{"formula": "CH2CO* fragmentation step giving CH2* + CO* on an Ru(10-11) slab", "xc": "RPBE//rev-vdW-DF2", "remark": "the saddle is mainly another motion than the bond's breaking", "transition-state energy relative to the adsorbed reactant [eV]": 0.72, "ETS − E(gas-phase reactant) [eV]": -0.78}
{"formula": "transfer of one hydrogen atom from a ligand of adsorbed Rh(acac)3 onto the Rh(111) surface to leave adsorbed Rh(CH3C(O)CHC(CH2)O)(acac)2", "case": "acac: acetylacetonate", "xc": "optB88-vdW//rev-vdW-DF2", "remark": "the same calculation in rev-vdW-DF2 missed its lab check", "transition-state energy relative to the adsorbed reactant [eV]": 0.50, "ETS − E(gas-phase reactant) [eV]": -2.02}
{"formula": "the reaction SiH2F* → SiH2* + F* on Mo(321)", "xc": "r2SCAN+rVV10//rev-vdW-DF2", "remark": "the same calculation in rev-vdW-DF2 missed its lab check", "transition-state energy relative to the adsorbed reactant [eV]": 0.77}
{"formula": "reaction Mo((CH3)3CN)2(N(CH3)2)2(NH3)* → Mo((CH3)3CN)2(N(CH3)2)(NH3)* + N(CH3)2* on Mo/N-terminated β-Mo2N(001)", "xc": "RPBE//rev-vdW-DF2", "remark": "the program warned about an electronic state", "transition-state energy relative to the adsorbed reactant [eV]": 0.51}
{"formula": "SiH3Br_ads → SiH2Br_ads + H_ads on silicon-terminated tetragonal MoSi2(112)", "xc": "RPBE//rev-vdW-DF2", "remark": "the reactant is unbound in this method, so this means little", "transition-state energy relative to the adsorbed reactant [eV]": 0.51}
{"formula": "reaction ring-C6* → chain-C6* on Si-terminated IrSi(011) (axes b < a < c)", "case": "chain-C6: a chain of bare carbon atoms, ring-C6: a ring of bare carbon atoms", "xc": "rev-vdW-DF2", "remark": "this method missed its lab check", "transition-state energy relative to the adsorbed reactant [eV]": 0.91}
{"formula": "dissociation of adsorbed CH3NH into adsorbed CH3N and H on the Co/Si-terminated CoSi(100) surface", "xc": "RPBE//rev-vdW-DF2", "transition-state energy relative to the adsorbed reactant [eV]": 1.54}
{"formula": "loss of one Cl atom from adsorbed SiH2Cl to the Cu(111) surface, leaving SiH2* and Cl*", "xc": "r2SCAN+rVV10//rev-vdW-DF2", "remark": "the same calculation in rev-vdW-DF2 missed its lab check", "transition-state energy relative to the adsorbed reactant [eV]": 0.23}
{"formula": "dissociation of adsorbed cyclo[CH(SiI2)CHCHCHCH] into adsorbed Cp and adsorbed SiI2 on Si-terminated C54-TiSi2(111)", "xc": "optB88-vdW//rev-vdW-DF2", "remark": "the same calculation in rev-vdW-DF2 missed its lab check", "transition-state energy relative to the adsorbed reactant [eV]": 0.39}
{"formula": "splitting of surface-bound HCl into adsorbed chlorine and hydrogen atoms on Ir(111)", "xc": "rev-vdW-DF2", "remark": "this method missed its lab check", "transition-state energy relative to the adsorbed reactant [eV]": 0.02, "ETS − E(gas-phase reactant) [eV]": -0.26}